DFT results

formula; case; functional; remark; result
reaction Ir(acac)3* → Ir(CH3C(O)CC(CH3)O)(acac)2* + H* on Ir(211) precovered with 5.5 CO per nm²; 1.82 nm² cell, acac: acetylacetonate; harmonic transition-state theory on optB88-vdW//rev-vdW-DF2; "the same calculation in rev-vdW-DF2 missed its lab check on clean surfaces' barriers; may be too fast, as any rise to the separated fragments isn't counted"; "log10 k_f(200 °C) in s⁻¹ 8.8; log10 k_f(300 °C) in s⁻¹ 9.5; log10 k_f(400 °C) in s⁻¹ 10.1"
the reaction cyclo[C(CH2O)CHCHCHCH]* + O* → cyclo[C(CHO)CHCHCHCH]* + OH* on Rh(100); -; harmonic transition-state theory on RPBE//rev-vdW-DF2; -; "log10 of the forward rate constant in site⁻¹ s⁻¹ at 200 °C and unit coverages 2.1; log10 of the forward rate constant in site⁻¹ s⁻¹ at 300 °C and unit coverages 4.0; log10 of the forward rate constant in site⁻¹ s⁻¹ at 400 °C and unit coverages 5.3; log10 k_b (s⁻¹ per site, unit coverages) at 300 °C 0.1"